- LiMgN (space group Pnma): TASK computed smallest vertical gap minus fundamental gap at the TASK level 0.00 eV
- LiMnZn6 (space group P4/mmm, #123): r²SCAN total magnetic moment per atom 0.00 μB per atom
- hexagonal perovskite BaNiO3: r²SCAN total magnetic moment per atom 0.00 μB per atom
- TaCo2B2 (space group I4/mmm, #139), (112) facet, without spin polarization: r²SCAN work function φ 4.95 eV
- monoclinic NbTe2 (space group C2/m, #12), (001) facet: r²SCAN work function φ 4.99 eV
- NaYSe2 (space group Pmmn): PBEsol, at the ground state's structure estimated energy separation from the Ce³⁺ 5d state to the conduction band minimum 0.28 eV
- MgSnAsP (space group I2_12_12_1, #24): r2SCAN+rVV10 computed lowest direct bandgap 1.39 eV
- CaHf(BO3)2 (space group R-3): r2SCAN+rVV10 computed electronic band gap 5.71 eV
- CdAu2SiSe2S2 (space group C2, #5), (201) facet: HSE06, as a correction to r2SCAN+rVV10 (remark: from the mean of two faces 0.4 eV apart) ionisation energy calculated with HSE06 6.62 eV, electron affinity χ calculated with HSE06 3.92 eV
- V6MnSi (space group Pm-3, #200), (321) facet: r²SCAN surface energy γ 2.70 J/m2
- Y7Sn3C2 (space group I4/mmm, #139), (100) facet: r²SCAN E_ads(H) from r2SCAN -1.153 eV
- NbPdSi (space group Pnma, #62), (001) facet: r²SCAN surface energy γ 2.37 J/m2
- α-B2O3 (space group P3_121, #152): PBE0 computed electronic band gap 9.18 eV [observed: band gap 9.0 eV (α, hexagonal)]
- Ca3Fe4V6O24 (space group P-1, #2): r²SCAN incompressibility 90 GPa
- LaY31Ag32 (space group Im-3m): r²SCAN atomic volume 23.9 A^3/atom
- Heusler LiNi2Ge: r²SCAN ΔHf -0.32 eV atom⁻¹
- BaPd2Zn2 (space group I4/mmm, #139), (110) facet: r²SCAN surface energy γ 0.84 J/m2
- Cu2BeSnSe4 (space group I-4, #82), (211) facet: r²SCAN (remark: may be polar) surface energy γ 0.50 J/m2
- Ba3OTe2 (space group Pnma, #62), start: r²SCAN: G₀W₀@r2SCAN min. Eg^dir (G0W0, r2SCAN start) 3.25 eV, energy difference between the lowest direct and fundamental quasiparticle gaps (G₀W₀, r²SCAN starting point) 0.00 eV
- Ni4Ta2O9 (space group Pbcn, #60), (100) facet: r²SCAN surface energy γ 1.17 J/m2
- K3SbS3 (space group P2_13, #198): r²SCAN rigidity modulus 10 GPa, elastic modulus (E) 24 GPa
- Mn5GeSi2 (space group Cmcm): r2SCAN+rVV10 ΔHf -0.34 eV atom⁻¹
- chalcopyrite AgGaSe2: r2SCAN+rVV10 crystal density 5.69 g cm⁻³, decomposition energy ΔEd (compound minus competing phases) -28 meV/atom, cohesive energy of the solid 3.42 eV atom⁻¹ [observed: density 5.84 g/cm³ (chalcopyrite, X-ray), cohesive energy 3.651 eV per atom (mass spectrometry)]
- Pb3(SeO3)2I2 (space group C2/c): r²SCAN atomic volume 22.0 A^3/atom